DFT results

| compound | symmetry | system | method | energy gap Eg of the HSE06 starting point for one-shot GW [eV] |
|---|---|---|---|---|
| cesium tetrafluoromanganate(II) (Cs2MnF4) | I4/mmm, #139 | start: HSE06 | DFT (HSE06) | 5.16 |